DFT results

- NiTa$_2$S$_2$O$_4$ (Cm): DFT (r2SCAN) formation energy -1.95 eV per atom